First-principles data

compound & symmetry & case & functional & result \\
\hline
Hf9Mo4Ge & P63/mmc & (10-10) surface & RPBE & adsorption energy of O by RPBE -3.25 eV \\
CaCu5-type Ni$_5$Y (10$\bar{1}$0) & - & - & RPBE & adsorption energy of O by RPBE -1.695 eV; adsorption energy of OOH by RPBE 3.35 eV; adsorption energy of O less that of OOH by RPBE -5.04 eV \\